With DFT (r2SCAN), we obtain for the Mössbauer signal from 99Ru nuclei in Ru₂RhPt (space group Pmma) a mean IS (vs. metallic Ru) of -0.03 mm/s. Calculations on the Mössbauer signal from 99Ru nuclei in Ti₉Co₂Ru₁₈B₈ (space group P4/mbm) with DFT (r2SCAN) yield a mean IS (vs. metallic Ru) of -0.12 mm/s. With DFT (r2SCAN), we obtain for the Mössbauer signal from 99Ru nuclei in Nb₃Ru₄Ga (space group R3̄m) a mean IS (vs. metallic Ru) of -0.18 mm/s. Calculations on the Mössbauer signal from 99Ru nuclei in Y₅Ru₄Pt (space group P4/mmm) with DFT (r2SCAN) yield a mean IS (vs. metallic Ru) of -0.20 mm/s. Calculations on the Mössbauer signal from 99Ru nuclei in Ti₆MnRu₅ (space group Immm) with DFT (r2SCAN) yield a mean IS (vs. metallic Ru) of 0.07 mm/s. With DFT (r2SCAN), we obtain for the 99Ru Mössbauer spectrum of Ba5AlRu2O11 (space group Pnma) a mean IS (vs. metallic Ru) of -0.11 mm/s. With DFT (r2SCAN), we obtain for the 99Ru Mössbauer spectrum of Ru5Ir3 (space group Pmm2) a mean IS (vs. metallic Ru) of -0.03 mm/s. Calculations on the 99Ru Mössbauer spectrum of NbV2Ru3 (space group P4/mmm) with DFT (r2SCAN) yield a mean IS (vs. metallic Ru) of 0.09 mm/s. With DFT (r2SCAN), we obtain for the Mössbauer signal from 99Ru nuclei in HfZr₄Ru₅ (space group P4/mmm) a mean IS (vs. metallic Ru) of -0.06 mm/s. Calculations on the Mössbauer signal from 99Ru nuclei in VRu₃Ir (space group P2₁/m) with DFT (r2SCAN) yield a mean IS (vs. metallic Ru) of 0.00 mm/s. With DFT (r2SCAN), we obtain for the Mössbauer signal from 99Ru nuclei in Ta₃NiRu₂ (space group Cmmm) a mean IS (vs. metallic Ru) of 0.03 mm/s. Calculations on the Mössbauer signal from 99Ru nuclei in Y₄Ru₃Zn (space group P4/mmm) with DFT (r2SCAN) yield a mean IS (vs. metallic Ru) of -0.11 mm/s. With DFT (r2SCAN), we obtain for the Mössbauer signal from 99Ru nuclei in TaNb₅Ru₆ (space group Immm) a mean IS (vs. metallic Ru) of 0.03 mm/s. Calculations on the Mössbauer signal from 99Ru nuclei in V₂Ru₂Ga (space group Cmcm) with DFT (r2SCAN) yield a mean IS (vs. metallic Ru) of -0.16 mm/s. With DFT (r2SCAN), we obtain for the Mössbauer signal from 99Ru nuclei in Sr₄CuRu₃O₁₂ (space group I4/mmm) a mean IS (vs. metallic Ru) of -0.13 mm/s. With DFT (r2SCAN), we obtain for the 99Ru Mössbauer spectrum of La8Ru3Rh (space group Cm) a mean IS (vs. metallic Ru) of 0.14 mm/s. Calculations on the Mössbauer signal from 99Ru nuclei in Hf₄FeRu₃ (space group Pmmm) with DFT (r2SCAN) yield a mean IS (vs. metallic Ru) of -0.05 mm/s. Calculations on the Mössbauer signal from 99Ru nuclei in V₂Ru₅Ge (space group Pbam) with DFT (r2SCAN) yield a mean IS (vs. metallic Ru) of -0.13 mm/s. With DFT (r2SCAN), we obtain for the Mössbauer signal from 99Ru nuclei in CaBi₃Ru₄O₁₄ (space group C2) a mean IS (vs. metallic Ru) of -0.23 mm/s. Calculations on the 99Ru Mössbauer spectrum of Ti2Ru3Sn (space group P4/mmm) with DFT (r2SCAN) yield a mean IS (vs. metallic Ru) of -0.25 mm/s. With DFT (r2SCAN), we obtain for the 99Ru Mössbauer spectrum of Ca2Ru7B8 (space group P42/m) a mean IS (vs. metallic Ru) of -0.23 mm/s. Calculations on the 99Ru Mössbauer spectrum of CoRu4Ir (space group Amm2) with DFT (r2SCAN) yield a mean IS (vs. metallic Ru) of -0.01 mm/s. With DFT (r2SCAN), we obtain for the 99Ru Mössbauer spectrum of Nb3Ru4Al (space group P4/mmm) a mean IS (vs. metallic Ru) of -0.09 mm/s. Calculations on the 99Ru Mössbauer spectrum of La7Ru2Sn2 (space group Imm2) with DFT (r2SCAN) yield a mean IS (vs. metallic Ru) of 0.20 mm/s.